Compound, Symmetry, System, Theory, Adsorption energy of COOH by r2SCAN [eV], Adsorption energy of HCOO by r2SCAN [eV], Adsorption energy of COOH less that of HCOO by r2SCAN [eV]
YMnCo3B, P6/mmm, "(0001)-oriented surface, slab: large", DFT-r2SCAN, -2.29, -3.65, 1.358